Computed values

Calculations on the Mo(allyl)Cp(CO)2/O3/H2 thermal ALD process for Mo on Mo(110) (doses: 10 Pa for 2 s then 100 Pa for 10 s then 100 Pa for 10 s, with 5 s purges) with a mean-field microkinetic model on r²SCAN+rVV10//rev-vdW-DF2 (worse than guessing on published processes) (remark: this model missed its lab check; the precursor already loosens a ligand as it lands; the model has no sink for the precursor's carbon, so any that stays limits growth; saturation is unsure, as dense layers rebuild the surface; self-limited growth) yield a net Mo GPC at 400 °C of 1.3 atoms/nm².